Calculated properties

Formula  System  Functional  Remark  Result
Cl–Cr pair (neutral atoms, isolated)  interaction energy as a fraction of the bare internuclear repulsion, lowest state identified  scalar-relativistic r²SCAN  not checked against measurements  screening function (0.5 Å apart) 0.0717; screening function (0.6 Å apart) 0.0507; screening function (0.7 Å apart) 0.0356; screening function (0.8 Å apart) 0.0240; screening function (0.9 Å apart) 0.0163; screening function (1 Å apart) 0.0115
Ca–Ru pair (neutral atoms, isolated)  interaction energy as a fraction of the bare internuclear repulsion, lowest state identified  scalar-relativistic r²SCAN  not checked against measurements  screening function (1.2 Å apart) 0.00377; screening function (1.3 Å apart) 0.00241; screening function (1.4 Å apart) 0.00145; screening function (1.5 Å apart) 0.000798; screening function (1.6 Å apart) 0.000373; screening function (1.8 Å apart) -5.13e-05
an isolated pair of neutral Y and Te atoms  lowest electronic state found, the interaction energy over the bare nuclei's repulsion  scalar-relativistic r²SCAN  not checked against measurements  screening function (0.8 Å apart) 0.0166; screening function (0.9 Å apart) 0.0118; screening function (1 Å apart) 0.00861; screening function (1.1 Å apart) 0.00643; screening function (1.2 Å apart) 0.00480; screening function (1.3 Å apart) 0.00356
Ti–Ru pair (neutral atoms, isolated)  interaction energy as a fraction of the bare internuclear repulsion, lowest state identified  scalar-relativistic r²SCAN  not checked against measurements  screening function (0.25 Å apart) 0.179; screening function (0.3 Å apart) 0.143; screening function (0.35 Å apart) 0.111; screening function (0.4 Å apart) 0.0887; screening function (0.45 Å apart) 0.0717; screening function (0.5 Å apart) 0.0586
an isolated pair of neutral F and Fe atoms  lowest electronic state found, the interaction energy over the bare nuclei's repulsion  scalar-relativistic r²SCAN  not checked against measurements  screening function (0.9 Å apart) 0.0128; screening function (1 Å apart) 0.00824; screening function (1.1 Å apart) 0.00468; screening function (1.2 Å apart) 0.00205; screening function (1.3 Å apart) 0.000261; screening function (1.4 Å apart) -0.000926
S–Mn pair (neutral atoms, isolated)  interaction energy as a fraction of the bare internuclear repulsion, lowest state identified  scalar-relativistic r²SCAN  not checked against measurements  screening function (1.1 Å apart) 0.00734; screening function (1.2 Å apart) 0.00496; screening function (1.3 Å apart) 0.00318; screening function (1.4 Å apart) 0.00182; screening function (1.5 Å apart) 0.000777; screening function (1.6 Å apart) 3.01e-06
Sr–Xe pair (neutral atoms, isolated)  interaction energy as a fraction of the bare internuclear repulsion, lowest state identified  scalar-relativistic r²SCAN  not checked against measurements  screening function (0.35 Å apart) 0.0958; screening function (0.4 Å apart) 0.0751; screening function (0.45 Å apart) 0.0603; screening function (0.5 Å apart) 0.0497; screening function (0.6 Å apart) 0.0349; screening function (0.7 Å apart) 0.0242
Br–Ru pair (neutral atoms, isolated)  interaction energy as a fraction of the bare internuclear repulsion, lowest state identified  scalar-relativistic r²SCAN  not checked against measurements  screening function (2.2 Å apart) -0.000315